DFT results

## AlIn3NPAs2 (Pmm2)
HSE06 results
remark: doubtful: it includes the strain energy of another functional's geometry
mixing energy relative to In4NPAs2 and Al4NPAs2 in the Pmm2 structure: 25.58 meV atom⁻¹